Computed values

Crystal	Space group	Theory	Volume [Å^3/atom]
AlLi₇Ge₂P₆	P1	r²SCANh	17.5
TaLiO₂	R3m	DFT-r2SCAN	9.6
Ge₁₃Te₁₀S₃	R3	r²SCAN+rVV10	26.0
half-Heusler RhZrSb	-	DFT-r2SCAN	20.8